crystal & space group & system & experiment & theory & workfunction [eV] \\
\hline
Zr$_5$AgSn$_3$ (10$\bar{1}$0) surface & P6$_3$/mcm & - & - & r²SCAN & 4.2 \\
SmCo4Cu & P-6m2 & (11-20) surface & - & r²SCAN & 3.8 \\
Fe5Ge & P-3m1 & (11-20) surface & - & r²SCAN & 4.7 \\
Hf$_2$Ti$_2$C$_3$ (001) surface & C2/m & - & - & r²SCAN & 3.3 \\
MnNiAs (112) surface & Pnma & - & - & r²SCAN & 4.4 \\
Li$_6$CuGa$_2$ (22$\bar{4}$3) surface & R$\bar{3}$m & - & - & r²SCAN & 3.1 \\
Ti$_4$Sn (011) surface & Imma & - & - & r²SCAN & 4.1 \\
HfZr4C4 & C2/m & (001) surface & - & r²SCAN & 3.1 \\
HfTiZnN & Cmcm & (001) surface & - & r²SCAN & 3.8 \\
CoGaGe (010) surface & Pnma & spin polarization neglected & - & r²SCAN & 4.8 \\
Fe8Co2Ga & C2/m & (40-3) surface & - & r²SCAN & 4.8 \\
ScMn$_2$BC (112) surface & Cmcm & - & - & r²SCAN & 3.9 \\
MnFe3Al & P21/c & (102) surface & - & r²SCAN & 4.6 \\
CaRh$_5$P$_3$ (110) surface & Cmcm & - & - & r²SCAN & 4.5 \\
FePd$_6$Au (112) surface & P4/mmm & - & - & r²SCAN & 5.0 \\
Th$_2$TcAl$_3$ (10$\bar{1}$0) surface & P6$_3$/mmc & - & - & r²SCAN & 3.1 \\
Ti$_8$O$_{13}$ (001) surface & C2/m & - & - & r²SCAN & 4.5 \\
Th$_3$B$_2$C$_3$ (110) surface & P2/m & - & - & GGA-PBEsol & 2.7 \\
Ti$_2$MnRh (331) surface & Fm$\bar{3}$m & spin polarization neglected & - & r²SCAN & 4.1 \\
CaAu$_3$Si (201) surface & P4/nmm & - & - & r²SCAN & 4.1 \\
L10 TiGa (211) surface & - & - & - & r²SCAN & 4.1 \\
TaCo4Be3 & P4/mmm & (112) surface, no spin & - & r²SCAN & 4.8 \\
Ca$_2$Zn$_7$Al (112) surface & P$\bar{4}$m2 & - & - & GGA-PBEsol & 3.8 \\
L12 Fe$_3$Ga (221) surface & Pm$\bar{3}$m & - & - & r²SCAN & 4.3 \\
AuGa (011) surface & Pnma & - & - & DFT-LDA & 4.6 \\
ScHf$_5$N$_6$ (10$\bar{1}$) surface & C2/m & - & - & r²SCAN & 2.0 \\
MnFe$_2$Ga$_3$ (11$\bar{2}$) surface & C2/m & - & - & r²SCAN & 4.6 \\
CaF2-type platinum dialuminide (110) surface & - & - & - & r²SCAN & 4.6 \\
FeB-type thorium monosilicide (211) surface & - & - & - & GGA-PBEsol & 3.3 \\
Cu$_2$Te$_3$ (111) surface & C2/m & - & - & r2SCAN+rVV10 & 4.8 \\
Nb$_3$B$_2$ (301) surface & P4/mbm & - & Nb3B2 (P4/mbm): work function 3.3 eV (thermionic emission) & r²SCAN & 4.0 \\
Hf$_6$InN (21$\bar{3}$1) surface & R$\bar{3}$ & - & - & r²SCAN & 4.3 \\